Computed values

| crystal | space group | case | theory | lowest zone-center optical phonon frequency (negative if imaginary) [cm-1] |
|---|---|---|---|---|
| GaSc3N4 | I4/mmm, no. 139 | - | PBEsol | 102.3 |
| InAl2P3 | P6_322, no. 182 | -2.4% biaxial strain in the (10-10) plane | HSE06 | -58.78 |
| LiSeO3F | C2/m | - | SevenNet-l3i5+D3(BJ) (machine-learned potential) | 49.47 |
| CdTe | - | +0.8% uniaxial strain along [110] | PBEsol+D3 | 157.0 |
| AlGa2B2Sb5 | R3m, no. 160 | - | PET-OMat-S (machine-learned potential) | 35.79 |
| SrNi2Si2 | I4/mmm | -1.2% biaxial strain in the (001) plane | HSE06 | 107.8 |
| CaTa2O6 | P4/mmm | - | HSE06 | 13.32 |
| Co2HfB2 | I4/mmm, no. 139 | - | MACE-MPA-0 (machine-learned potential) | 156.8 |